DFT results

Within DFT (LDA), Co2 Ir3 Mo1 (No. 187) (remark: doubtful: it includes the strain energy of another functional's geometry) is found to have a formation energy from the elements of -0.03 eV per atom.

Within SevenNet-0 (machine-learned potential), Mn4CoIr7Al4 (P-43m) is found to have a formation energy from the elements of -0.58 eV per atom.

Within DFT-r2SCAN, Au4 Mg3 Ta1 (No. 123) is found to have a formation energy from the elements of -0.42 eV per atom.

Sn2 Y1 Zn2 (No. 129) was studied in DFT-r2SCAN, where its formation energy from the elements equals -0.20 eV per atom.

TiSn2NbTe8 (P3m1) was studied in r2SCAN+D3(BJ), where its formation energy from the elements equals -0.36 eV per atom.

Al4 As4 Ga1 In1 Sb2 (No. 12) was studied in PET-OMat-S (machine-learned potential), where its formation energy from the elements equals -0.05 eV per atom.

Within optB88-vdW, C5 Sn4 W1 (No. 156) is found to have a formation energy from the elements of 0.85 eV per atom.

Ta4RhNi (I422) was studied in DFT-r2SCAN, where its formation energy from the elements equals -0.29 eV per atom.

Within mBEEF, V3C (Pnma) (remark: doubtful: it includes the strain energy of another functional's geometry) is found to have a formation energy from the elements of -0.36 eV per atom.

Nb1 Sn2 (No. 70) was studied in DFT-HSE06, where its formation energy from the elements equals -0.18 eV per atom.

Within AM05, ordered BaMg<sub>2</sub>Zn<sub>0.5</sub>Cd<sub>0.5</sub>Cu (No. 99) (remark: doubtful: it includes the strain energy of another functional's geometry) is found to have a formation energy from the elements of -0.06 eV per atom.

Within DFT-PBEsol, Be2 Cs1 I5 (No. 5) is found to have a formation energy from the elements of -1.03 eV per atom.